First-principles data

Compound, Symmetry, Functional, Electron effective mass at 10° from the normal to the ab plane [m_e], Electron effective mass m_e* along the b direction [m_e], Electron effective mass in a direction tilted 10 degrees from the a axis [m_e]
(NH4)3Ga2(PO4)3, C2/c, r2SCAN meta-GGA, 0.46, 0.48, 0.53